Calculated properties

compound  space group  functional  average electron effective mass [m_e]
KAg2PSe4  I-42m  r²SCAN  0.19